[r2SCAN+rVV10//rev-vdW-DF2] H* on Al/Ni-terminated NiAl(110) bearing 11.0 H* per nm², A = 1.64 nm² (remark: the same calculation in rev-vdW-DF2 missed its lab check on clean surfaces): ΔE_f (vs. H2(g)) = -0.09 eV
[DFT (PBEsol)] As occupying Si sites at the coincidence-lattice interface of tetragonal MoSi2(110) against N-terminated TaN(0001) (WC structure), Γ = 1/0.71 atoms/nm², 4:9 interface supercell, twisted by 0.1°, TaN lattice strained 2.8% and 2.5% (remark: not checked against measurements; an idealized interface, with no sites tried inside the TaN): lowest segregation energy, referenced to a substitutional site in bulk MoSi2 (negative values favour segregation) = -0.75 eV
[r2SCAN+rVV10] one P atom on suspended single-layer 1H-MoS2 with one upper-face S replaced by O, where it ends up when dropped from above (remark: bonds of the sheet break open): z coordinate above the sheet's mid-plane = 2.15 Å, P Bader charge = 0.72 e, local magnetic moment of P (PAW sphere) = 0.29 μB, d_min(guest P–sheet O) = 1.62 Å, d_min(guest P–sheet Mo) = 2.48 Å, maximum atomic displacement in the sheet = 0.88 Å
[LAK on r2SCAN+rVV10 geometries] N-doped 2H-WS2 (P63/mmc) with 1% of S sites substituted (3.7×10²⁰ cm⁻³), non-SOC calculation, bulk layered phase, ordered array of charge-neutral dopants, undoped lattice constants from r2SCAN+rVV10 (remark: not checked against measurements): number of free holes per dopant atom = 1
[r2SCAN+rVV10] monoclinic (P21/c) ZrO2, clamped to the polar phase's (011) plane at -1% biaxial strain, in its own lowest orientation: mean bond length at Zr sites = 2.145 Å
[HSE06 on r2SCAN+rVV10 geometries] Y-doped m-Hf0.25Zr0.75O2 (P21/c), 6.25 cat% Y, with 1.56% compensating O vacancies, zero stress, one Zr23Hf7Y2O63 special quasirandom structure (SQS) (remark: not checked against measurements): calculated band gap E_g (counting any defect levels) = 5.18 eV
[optB88-vdW//rev-vdW-DF2] CH3F adsorbed on the Hf/N termination of HfN(100) (remark: the same calculation in rev-vdW-DF2 missed its lab check): adsorbate binding energy (negative = attractive) = -0.54 eV, energy of formation from CH4(g), HF(g) and H2(g) = 0.53 eV
[HSE06 on r2SCAN geometries] amorphous GaZnO_x (Ga/Zn = 5/1), Ga atom (bonded to 6 O; 3.70 Å from the defect) at an O vacancy with one H 2.0 Å away (charge -1; as H on metal; the missing O was bonded to 3 Ga; the metals nearest to the vacant site are Ga at 1.2 Å, Ga at 1.5 Å, Ga at 2.9 Å, Ga at 3.3 Å and Ga at 3.5 Å) (remark: such values missed their lab check; a learned potential made the glass; metals trap two of the electrons; includes a lasting rearrangement of the glass): ⁷¹Ga NMR quadrupolar coupling parameter C_Q = -19.2 MHz